Computed values

[r²SCAN] AlZnSbTe [No. 160], +2% uniaxial strain along [1-100], other dimensions held: lowest zone-center optical phonon frequency (negative if imaginary) = 48.95 cm^-1, direction-averaged optical dielectric constant = 9.143, long-wavelength index of refraction (isotropic average) = 3.024